GdH3S3 [P6_3/m, #176] by r2SCAN meta-GGA → formation energy -0.95 eV per atom
Cs2Pd2ThTe4 [C2/m] by r²SCAN+rVV10 → reflectivity at 450 nm 34 %, reflectivity at 550 nm 32 %, reflectivity at 633 nm 28 %, reflectivity at 650 nm 27 %
RaMgF4 [Cmc21] by r2SCAN meta-GGA → VB1–VB2 splitting 0.00 eV
Zr8NS2 [C2/m] by r2SCAN meta-GGA → Zr 4d orbital occupancy per atom 3.0, mean energy of the filled zirconium 4d states measured from the Fermi level -1.74 eV, N 2p orbital occupancy per atom 4.1, mean energy of the filled nitrogen 2p states measured from the Fermi level -4.96 eV, S 3p orbital occupancy per atom 4.4, mean energy of the filled sulfur 3p states measured from the Fermi level -5.93 eV